amorphous InGaZnO$_{4}$ generated with a cooling rate of 270 K/ps, Ga atom (bonded to 6 O at 1.91 to 2.19 Å), defect-free quenched configuration #6; LAK on r2SCAN geometries (remark: such values missed their lab check; a learned potential made the glass); ⁷¹Ga NMR quadrupolar coupling parameter C_Q -5.7 MHz